| crystal | case | theory | remark | initial-state ΔBE(O 1s) vs. the O mean in the defect-free film [eV] | O 1s binding energy shift in the initial-state approximation, relative to the same atom without the defect [eV] |
|---|---|---|---|---|---|
| amorphous oxide with a metal composition of In:Ga:Zn = 2:1:1 | O atom (bonded to 1 In, 1 Ga and 1 Zn; 3.77 Å from the defect) at interstitial H (charge +1; as a hydroxyl; nearest metals Zn at 2.6 Å, In at 2.6 Å, In at 2.6 Å, Zn at 3.0 Å and Ga at 3.0 Å) | r2SCAN meta-GGA | not checked against measurements; a learned potential made the glass; without the cell's charged background, about 0.2 eV higher per unit of positive charge; with the core hole its sign may differ | -0.01 | 0.37 |
| amorphous InGaZnO4 | O atom (bonded to 1 In, 1 Ga and 1 Zn; 3.42 Å from the defect) at interstitial H (charge -1; as a hydroxyl; nearest metals Zn at 2.2 Å, Zn at 2.3 Å, Ga at 2.4 Å, In at 2.7 Å and In at 3.0 Å) | r2SCAN meta-GGA | not checked against measurements; a learned potential made the glass; it may ionize in a larger cell; metals trap two of the electrons, and in HSE06 such forms are almost never as stable as charge +1; includes a lasting rearrangement of the glass; without the cell's charged background, about 0.2 eV higher per unit of positive charge; with the core hole its sign may differ | -0.22 | -0.05 |